Crystal; Space group; System; Method; Result
Ni3GeSi2; -; (001) film, about 8 Å thick ({101} on the underlying tetragonal axes), with Pd for the outermost Ni; DFT (r2SCAN); electron work function 4.44 eV
BaIrIn2; R3m; (11-20) surface, 9.3 Å film; DFT-PBEsol; surface energy γ 0.78 J/m²